Computed values

formula, space group, system, functional, result
MnTi3O8, "P63mc, no. 186", -, PBEsol, theoretical largest energy gap near the Fermi level 1.699 eV; theoretical energy of the lowest unoccupied state relative to the highest occupied state 1.699 eV
PtTiGe2, "Pmc21, no. 26", "(010) slab, 19.4 Å film", PBE, theoretical Eg 0.00 eV